[PBE+D3] rock-salt KCl [Fm-3m]: calculated minimum vertical band gap = 5.286 eV [experiment: band gap 8.7 eV (rock salt, mostly low-temperature values)]
[DFT-HSE06] Sb2Se3 [Pnma], sheet, 4 layers: calculated minimum vertical band gap = 1.319 eV [experiment: bulk Sb2Se3 (orthorhombic, Pnma): smallest direct gap 1.17 eV (298 K)]
[DFT-r2SCAN] 1T-PtSe2, sheet, 1 layer: calculated minimum vertical band gap = 1.784 eV
[HSE06@PBE] SrZrO3 [Pnma]: calculated minimum vertical band gap = 5.746 eV
[HSE06@PBE] (11-20)-oriented CaCdF4 surface [R-3m], 3.8 Å film: calculated minimum vertical band gap = 6.600 eV
[DFT (LDA)] (11-20)-oriented wurtzite InSb surface [P63mc], 6.9 Å film: calculated minimum vertical band gap = 1.067 eV [experiment: bulk InSb (ZnS type, F-43m): band gap 0.17 eV (298 K)]
[HSEsol] (11-20)-oriented InAlO3 surface [R3m], 6.6 Å film: calculated minimum vertical band gap = 3.002 eV
[HSE06@PBE] (010)-oriented ordered Sn0.5Si0.5O2 surface [Cmmm], 9.8 Å film: calculated minimum vertical band gap = 2.932 eV